TiMnGaC (P6_3mc), neutral point defect Ga_{i}, simulation box of 32 atoms by LDA => D(E) averaged from about 0.4 eV below to about 0.4 eV above E_F 0.603 states/eV per atom, spin polarisation of the electronic states near the Fermi level 0.08 %, largest local spin magnetic moment μ_spin 1.467 Bohr magnetons
In7Sn5 (Pmm2), Cd substituting for Sn (next to 6 In and 6 Sn), 1 in 15 by PBEsol => D(E) averaged from about 0.4 eV below to about 0.4 eV above E_F 0.454 states/eV per atom
Nb2PtPd9 (P4/mmm) by HSEsol => D(E) averaged from about 0.4 eV below to about 0.4 eV above E_F 0.304 states/eV per atom
Ag3Cu2 (R-3m), point defect Pb_{Ag} (next to 12 Ag), substituted fraction x = 1/21 by LDA => D(E) averaged from about 0.4 eV below to about 0.4 eV above E_F 0.291 states/eV per atom
LaV2Si2C (P4/mmm) by OFR2 => D(E) averaged from about 0.4 eV below to about 0.4 eV above E_F 0.647 states/eV per atom
La7YCo3 (P3) by LDA => D(E) averaged from about 0.4 eV below to about 0.4 eV above E_F 1.113 states/eV per atom
ZrTiTe4 (P2/m) by r2SCAN+SOC => D(E) averaged from about 0.4 eV below to about 0.4 eV above E_F 0.403 states/eV per atom
ordered Hf0.25Ti0.25Zr1.5Pd (I4mm) by HISS => D(E) averaged from about 0.4 eV below to about 0.4 eV above E_F 0.559 states/eV per atom, energy relative to the composition-weighted average of HfZr3Pd2 and TiZr3Pd2 in their P4mm forms 3.044 meV/atom
CdGeP2 (cadmium germanium phosphide) (Cm) by optB88-vdW => D(E) averaged from about 0.4 eV below to about 0.4 eV above E_F 0.250 states/eV per atom
CaY3Pt8 (P3m1) by r2SCAN+rVV10 => D(E) averaged from about 0.4 eV below to about 0.4 eV above E_F 0.580 states/eV per atom
Pt5Zn (P4/mmm), Ga substituting for Pt (site 2 of 3), 1 in 20 by HSE06 => D(E) averaged from about 0.4 eV below to about 0.4 eV above E_F 0.669 states/eV per atom
Pt9Sn2Sb (P4/mmm), point defect Fe_{Pt} (site 2 of 4), substituted fraction x = 1/18 by PBEsol => D(E) averaged from about 0.4 eV below to about 0.4 eV above E_F 0.565 states/eV per atom, spin polarisation of the electronic states near the Fermi level -17.78 %, total spin moment per cell 2.01 Bohr magnetons, largest local spin magnetic moment μ_spin 2.525 Bohr magnetons
Pd6SiSb2 (P31m), As substituting for Sb, 1 in 12 by r2SCAN+rVV10 => D(E) averaged from about 0.4 eV below to about 0.4 eV above E_F 0.329 states/eV per atom
Hf3ZrTaS10 (P3m1), Ti substituting for Hf (site 2 of 3), 1 in 9 by HSE06+D3(BJ) => D(E) averaged from about 0.4 eV below to about 0.4 eV above E_F 0.200 states/eV per atom
Ca2Cu3NiAs4 (P-4m2), point defect Au_{Cu} (4-fold site), substituted fraction x = 1/12 by PBEsol => D(E) averaged from about 0.4 eV below to about 0.4 eV above E_F 0.412 states/eV per atom
Mg3Y2Au2 (Cmmm) by HISS+SOC => D(E) averaged from about 0.4 eV below to about 0.4 eV above E_F 0.403 states/eV per atom
YPtPdIn (P63mc), neutral Pd vacancy, 32-atom cell by HSE06 => D(E) averaged from about 0.4 eV below to about 0.4 eV above E_F 0.483 states/eV per atom
In5N3As2 (R-3m), point defect P_{N} (site 1 of 2), x_P = 16.7% by SG4 => D(E) averaged from about 0.4 eV below to about 0.4 eV above E_F 0.290 states/eV per atom
TaPd2 (Immm) by optPBE-vdW => D(E) averaged from about 0.4 eV below to about 0.4 eV above E_F 0.589 states/eV per atom
Ti3PtSi4 (Pm), neutral point defect V_{Pt}, simulation box of 32 atoms by vdW-DF2 => D(E) averaged from about 0.4 eV below to about 0.4 eV above E_F 0.607 states/eV per atom
Pd6Cu2Ge (C2/m), Bi substituting for Ge, 1 in 4 by HSE06 => D(E) averaged from about 0.4 eV below to about 0.4 eV above E_F 0.329 states/eV per atom
Ba3InO (Pm-3m), point defect N_{O}, x_N = 25% by HSE06 => D(E) averaged from about 0.4 eV below to about 0.4 eV above E_F 0.705 states/eV per atom
Zr6IrSn2 (P-62m), point defect Bi_{Sn}, substituted fraction x = 1/6 by r2SCAN => D(E) averaged from about 0.4 eV below to about 0.4 eV above E_F 0.911 states/eV per atom
CaCu6As2 (P4/mmm) by BEEF-vdW => D(E) averaged from about 0.4 eV below to about 0.4 eV above E_F 0.323 states/eV per atom